Calculated properties

formula & space group & system & theory & remark & result \\
\hline
Pt₄Al & No. 87 & - & AM05 & - & mean density of states in a window of roughly ±0.2 eV centred on E_F 1.062 states/eV per atom \\
La₃Ru₂Al₃ & No. 12 & - & HSE06 & - & mean density of states in a window of roughly ±0.2 eV centred on E_F 0.451 states/eV per atom \\
MgLaAgPb₂ & No. 119 & - & r²SCAN-L & - & mean density of states in a window of roughly ±0.2 eV centred on E_F 0.618 states/eV per atom \\
YbPd₂Pt & No. 123 & - & LDA & doubtful: the average over energy may be far from the value at the Fermi level itself, and can even change the other way & mean density of states in a window of roughly ±0.2 eV centred on E_F 4.906 states/eV per atom \\
Ga₃BN₃Sb & No. 8 & at a pressure of 9 GPa & MS2 & - & mean density of states in a window of roughly ±0.2 eV centred on E_F 0.217 states/eV per atom \\
TiSi₃NbC₅ & No. 156 & under uniaxial strain of -0.5% in the [0001] direction & r2SCAN & - & mean density of states in a window of roughly ±0.2 eV centred on E_F 0.298 states/eV per atom; elastic strain energy 0.364 meV/atom; uniaxial stress σ (positive in tension) -1.713 GPa \\
La₆InGa & No. 187 & - & r2SCAN & - & mean density of states in a window of roughly ±0.2 eV centred on E_F 1.171 states/eV per atom \\
In₇Te & No. 225 & under uniaxial strain of +1.6% in the [111] direction, other dimensions fixed & HSE12s+SOC & doubtful & mean density of states in a window of roughly ±0.2 eV centred on E_F 0.405 states/eV per atom \\
Co₂Cu₂Ni₃ & No. 8 & - & PBEsol & - & mean density of states in a window of roughly ±0.2 eV centred on E_F 1.157 states/eV per atom; spin polarisation near the Fermi level -70.57 %; highest spin moment of any atom 1.672 μB \\
La₃Cu₂Ge₄ & No. 12 & - & r2SCAN & - & mean density of states in a window of roughly ±0.2 eV centred on E_F 0.425 states/eV per atom \\
Ti₂MnRh₂NiGa₂ & No. 115 & - & HSE12+SOC & - & mean density of states in a window of roughly ±0.2 eV centred on E_F 0.211 states/eV per atom \\
Sn₂SiC & No. 160 & - & WC & doubtful & mean density of states in a window of roughly ±0.2 eV centred on E_F 0.343 states/eV per atom \\
LaSb & No. 123 & - & HSE12 & doubtful & mean density of states in a window of roughly ±0.2 eV centred on E_F 0.195 states/eV per atom; Fermi-surface average of v_F 7.519 10⁵ m/s \\
Ta₄O₅ & No. 87 & - & r2SCAN & - & mean density of states in a window of roughly ±0.2 eV centred on E_F 0.298 states/eV per atom \\
Re₃Ge & No. 139 & same cell size and shape as Mn₃Ge & PBEsol & - & mean density of states in a window of roughly ±0.2 eV centred on E_F 0.821 states/eV per atom; Fermi-surface average of v_F 5.320 10⁵ m/s \\
CdSnBi₂ & No. 225 & at a pressure of 6 GPa & LDA (VWN) & - & mean density of states in a window of roughly ±0.2 eV centred on E_F 0.564 states/eV per atom; Fermi-surface average of v_F 8.847 10⁵ m/s \\
La₂Pt₂Pd₄B & No. 139 & - & PBEsol & - & mean density of states in a window of roughly ±0.2 eV centred on E_F 0.444 states/eV per atom \\
La₂Pt₃Hg₃ & No. 38 & -0.8% (001) biaxial strain & LDA & - & mean density of states in a window of roughly ±0.2 eV centred on E_F 0.506 states/eV per atom \\
VRh₃ & No. 194 & same cell size and shape as VCu₃ & PBEsol & - & mean density of states in a window of roughly ±0.2 eV centred on E_F 0.516 states/eV per atom \\
SrLi₂InGe & No. 107 & - & r2SCAN & - & mean density of states in a window of roughly ±0.2 eV centred on E_F 0.439 states/eV per atom \\
Ni₂PtAl₃ & No. 156 & +0.5% (101̄0) biaxial strain & r2SCAN & - & mean density of states in a window of roughly ±0.2 eV centred on E_F 0.465 states/eV per atom; elastic strain energy 0.495 meV/atom; average in-plane normal stress (+ tensile, − compressive) 1.276 GPa \\
Ti₃Ru₂Al & No. 123 & - & PBEsol & - & mean density of states in a window of roughly ±0.2 eV centred on E_F 0.687 states/eV per atom; Hill-averaged shear modulus G_H 82.32 GPa; E_Hill 214.2 GPa; C11 318.5 GPa; C12 104.1 GPa; C13 148.3 GPa \\
NbV₃ & No. 129 & - & AM05 & - & mean density of states in a window of roughly ±0.2 eV centred on E_F 1.524 states/eV per atom \\
ScPdGa & P-6m2 & - & r2SCAN & - & mean density of states in a window of roughly ±0.2 eV centred on E_F 0.550 states/eV per atom; Fermi-surface average of v_F 4.654 10⁵ m/s; Hill-averaged shear modulus G_H 41.14 GPa; E_Hill 109.8 GPa; total energy with respect to the Pnma structure 49.40 meV/atom; ν_H 0.334 \\
Cu₃SbS₄ & No. 215 & - & HSE06 & - & mean density of states in a window of roughly ±0.2 eV centred on E_F 0.095 states/eV per atom \\
BaVNiP₂ & No. 119 & +2% (001) biaxial strain & LDA & - & mean density of states in a window of roughly ±0.2 eV centred on E_F 0.518 states/eV per atom; spin polarisation near the Fermi level 29.31 %; highest spin moment of any atom 0.737 μB; magneto-crystalline anisotropy energy per atom (positive values indicate an easy axis) 0.009 meV/atom; magnetocrystalline anisotropy energy density (positive for an easy axis) 0.077 MJ/m³; element-resolved orbital moment for the most magnetic element -0.009 μB \\
BaLiZnAl & No. 160 & - & vdW-DF & - & mean density of states in a window of roughly ±0.2 eV centred on E_F 0.452 states/eV per atom; Fermi-surface average of v_F 4.536 10⁵ m/s \\
IrPt₂CoAl₄ & No. 65 & - & PBEsol & - & mean density of states in a window of roughly ±0.2 eV centred on E_F 0.291 states/eV per atom \\
Ti4RuAu & P4/mmm & - & PBEsol & - & mean density of states in a window of roughly ±0.2 eV centred on E_F 0.638 states/eV per atom \\
Ga₃Al₂N₄Sb & No. 8 & +3% biaxial strain in (001), no Poisson relaxation & SG4 & - & mean density of states in a window of roughly ±0.2 eV centred on E_F 0.192 states/eV per atom \\
Cu₇Sn₃ & No. 12 & under uniaxial strain of +3% in the [001] direction, other dimensions fixed & PBEsol & - & mean density of states in a window of roughly ±0.2 eV centred on E_F 0.315 states/eV per atom \\
MoCr₅AlGa & No. 25 & - & GAM & - & mean density of states in a window of roughly ±0.2 eV centred on E_F 0.687 states/eV per atom \\